Simulation summary

| Formula | Method | Remark | Result |
|---|---|---|---|
| TiSi$_{2}$ (001) [Cmcm] grown on MgB$_{4}$ (001) | r2SCAN+rVV10 | this method failed a lab check: work of separation | work of separation 2.98 J/m² |
| Hf$_{3}$AlN (001) grown on SrN$_{6}$ (001) | r2SCAN+rVV10 | - | shortest distance across 2.03 Å; interface dipole -1.26 eV |
| MgIr$_{2}$–InGaAs$_{2}$ (110) interface | r2SCAN with HSE06 band edges | this method failed its lab check | electron barrier -0.03 eV; hole barrier 0.55 eV |
| W(110) on Pt-ended PtCoO2(0001) (delafossite structure) | r2SCAN+rVV10 | - | spacing 2.21 Å |
| Gd3Si5 on Si(001), with segregated Y | r2SCAN | - | interface energy 0.62 J/m² |
| La$_{2}$Si$_{2}$O$_{7}$ (011) grown on Ba$_{4}$Sb$_{2}$O (001) | r2SCAN+rVV10 | - | work of separation 1.41 J/m²; shortest distance across 2.61 Å; interface dipole -3.01 eV |
| HfN (100) grown on Dy$_{2}$O$_{2}$Te (103) | r2SCAN+rVV10 | this method failed a lab check: work of separation | work of separation 1.36 J/m² |
| K$_{3}$Bi (10$\bar{1}$1) grown on NiO (100) | r2SCAN+rVV10 | - | work of separation 0.55 J/m²; shortest distance across 2.66 Å; interface dipole -1.76 eV |
| Pm-3m NbIr3(110) on P-4m2 InGaSb2(100) [zincblende (110)] | r2SCAN+rVV10 | this method failed a lab check: work of separation | work of separation 2.97 J/m² |
| zircon-type YPO$_{4}$ (100)/Cu (111) interface | r2SCAN+rVV10 | this method failed a lab check: a work of adhesion's change between two substrates | work of separation 0.74 J/m²; work of adhesion (at most twice the metal's surface energy) 0.74 J/m²; contact angle 127 degrees |
| LiNbO$_{3}$ (11$\bar{2}$0) grown on Ni (100) | r2SCAN+rVV10 | an idealized interface; this method failed its lab check | inverse interface capacitance with frozen ions -1.6 m²/F; added equivalent oxide thickness with frozen ions -0.6 Å |
| TaNi$_{3}$ (010)/As$_{2}$Se$_{3}$ (010) | r2SCAN+rVV10 with HSE06 band edges | this method failed a lab check: a barrier's change between two metals on one substrate | electron barrier 1.03 eV; hole barrier 0.93 eV |